At the r²SCAN+rVV10 level, polar orthorhombic (Pca21) HfO2 with Ce on 6.25% of the cation sites (clamped to the polar phase's (001) plane at +2% biaxial strain, in its own lowest orientation, one quasi-random Hf30Ce2O64 cell) shows a mean Bader charge of Ce of 2.42 e, a mean Bader charge of Hf of 2.73 e and a mean Bader charge of O of -1.36 e. At the r²SCAN+rVV10 level, Hf0.5Zr0.5O2:Ce (Pca2₁, Ce on 6.25% of cation sites) ((111)-oriented film at +2% biaxial strain, single Hf15Zr15Ce2O64 special quasirandom structure) shows a mean Bader charge of Ce of 2.42 e, a mean Bader charge of Hf of 2.73 e, a mean Bader charge of Zr of 2.69 e and a mean Bader charge of O of -1.35 e. At the r²SCAN+rVV10 level, Ce-doped t-ZrO2 (P42/nmc, 6.25% Ce on cation sites) (film constrained in plane to the (111) net of the polar phase, biaxially strained by -3%, own lowest-energy orientation, alloy modeled by one Zr30Ce2O64 SQS) (remark: the tetragonal cell is distorted, and is tetragonal only on average) shows a mean Bader charge of Ce of 2.42 e, a mean Bader charge of Zr of 2.68 e and a mean Bader charge of O of -1.33 e. At the r²SCAN+rVV10 level, Ce-doped m-ZrO2 (P21/c), 12.5 cat% Ce (film constrained in plane to the (001) net of the polar phase, biaxially strained by +2%, own lowest-energy orientation, alloy modeled by one Zr28Ce4O64 SQS) shows a mean Bader charge of Ce of 2.41 e, a mean Bader charge of Zr of 2.68 e and a mean Bader charge of O of -1.32 e.